{"compound": "RhNi₂Zr₂", "space_group": "P4/mbm", "method": "r²SCAN", "remark": "elastically unstable", "elastic stiffness C11 [GPa]": 174, "elastic stiffness C12 [GPa]": 205, "elastic stiffness C13 [GPa]": 144, "elastic stiffness C33 [GPa]": 205, "elastic stiffness C44 [GPa]": 63.2, "elastic stiffness C66 [GPa]": 57.7}
{"compound": "IrWNbTi", "space_group": "F4̄3m", "method": "r²SCAN", "average Bader volume of Ti [Å³]": 9.2, "average Bader volume of Nb [Å³]": 13.0, "average Bader volume of W [Å³]": 19.0, "average Bader volume of Ir [Å³]": 21.9}
{"compound": "CH₇ClCuN₂O₆", "space_group": "Pnma", "method": "r2SCAN+rVV10 shifted to the HSE06 gap", "direct-transition absorption onset at α = 1 × 10⁴ cm⁻¹ [eV]": 4.24, "calculated absorption onset relative to the band gap [eV]": 0.11, "direct-transition absorption onset at α = 10 × 10⁴ cm⁻¹ [eV]": 4.25, "direct absorption coefficient at 589 nm [per μm]": 0.00, "ideal solar cell efficiency for a 0.5 μm thick absorber with direct absorption only [%]": 0.0}
{"compound": "V₃LiO₈", "space_group": "P2₁/m", "method": "r²SCAN", "EFG Vzz (Li) [×10²¹ V/m²]": -0.124, "Li quadrupolar asymmetry parameter ηQ": 0.94, "size of the Li NMR quadrupolar coupling CQ [MHz]": 0.119, "position of the highest-frequency peak in the lithium NQR spectrum [MHz]": 0.068}
{"compound": "GaIrFe₄", "space_group": "P4/mmm", "method": "r²SCAN", "atomic volume [Å³/atom]": 12.6}
{"compound": "RbAuC2", "space_group": "P4/mmm", "method": "r2SCAN shifted to the HSE06 gap + spin-orbit coupling", "real part of the refractive index at 589 nm with the electric field perpendicular to c": 1.76, "nc(589 nm)": 2.72}
{"compound": "K2MgSnS4", "space_group": "I-4", "method": "r2SCAN+rVV10", "EFG Vzz (Mg) [×10²¹ V/m²]": 2.07, "Mg quadrupolar asymmetry parameter ηQ": 0.00, "size of the Mg NMR quadrupolar coupling CQ [MHz]": 9.95, "position of the highest-frequency peak in the magnesium NQR spectrum [MHz]": 2.98, "EFG Vzz (Sn) [×10²¹ V/m²]": 5.93, "Sn quadrupolar asymmetry parameter ηQ": 0.00}
{"compound": "IrNi₄Co₅", "space_group": "P1", "method": "r²SCAN", "⟨q_Bader⟩(Co) [e]": 0.20, "⟨q_Bader⟩(Ni) [e]": -0.07, "⟨q_Bader⟩(Ir) [e]": -0.74}